r2SCAN gives Y$_{2}$RhIn$_{8}$ (No. 123) a width of the hyperbolic region of 0.00 eV and a mean ε2 over 800–2500 nm (interband only, no Drude term) of 40.

r2SCAN predicts that BaAg2In2 (Pnma) has a shortest Ag–In bond length of 2.78 angstrom and a shortest Ba–Ag bond length of 3.31 angstrom.

r2SCAN gives HfCoSn (No. 189) a B$_{0}$ of 149 GPa.

r2SCAN predicts that Ca$_{4}$Pt$_{7}$Ge$_{6}$ (No. 229) has a magnitude of the Ge quadrupole coupling constant of 9.74 MHz and a highest-frequency Ge NQR line of 1.62 MHz.

r2SCAN predicts that Rb$_{3}$CoRh$_{2}$S$_{6}$ (No. 12) has an average QTAIM atomic volume of Rb of 24.3 Å3, an average QTAIM atomic volume of Co of 10.1 Å3, an average QTAIM atomic volume of Rh of 15.0 Å3 and an average QTAIM atomic volume of S of 22.2 Å3.

r2SCAN gives La2PdPtSi4 (Amm2) a density of states at the Fermi energy of 0.35 per eV per atom.

r2SCAN predicts that K3Ca2NpO6 (C2/m) has a magnetic moment on the neptunium atom of 1.85 μ_B.

r2SCAN predicts that Mn$_{3}$Se$_{2}$S$_{2}$ (No. 2) has a mean atomic volume of 20 Å3/atom.

r2SCAN+rVV10 predicts that Fr$_{3}$Cu$_{3}$Sb$_{2}$ (No. 166) has a formation energy from the elements of -0.2 eV/atom.

r2SCAN gives antimony(V) oxide (No. 65) a B$_{0}$ of 190 GPa.

r2SCAN+rVV10 predicts that C$_{17}$H$_{16}$O$_{4}$ (No. 1) has an energy separation between the two highest valence bands of 0.35 eV.

r2SCAN+rVV10 gives Ba4IrAu (C2/c) a resistivity × MFP, worst axis of 64.2 ×10⁻¹⁶ Ω m² and a transport spin polarisation of -12 %.